| crystal | functional | remark | barrier height for holes going from the film to the substrate [eV] | barrier height for electrons going from the substrate to the film [eV] |
|---|---|---|---|---|
| cubic ZnS(110)/AgAlS2(110) heterostructure | r²SCAN+rVV10 with HSE06 band edges | this method missed its lab check | -0.44 | -0.23 |
| AlAs(100)/Cu2CdSnTe4(001) heterostructure | r²SCAN+rVV10 with HSE06 band edges | - | -0.10 | 1.37 |
| MgAl2O4(110)/K2Te(110) heterostructure | r²SCAN+rVV10 with HSE06 band edges | - | -2.01 | 2.47 |
| F-43m GaSb(110) on Fd-3m La2Zr2O7(110) | r²SCAN+rVV10 with HSE06 band edges | - | 3.34 | -1.60 |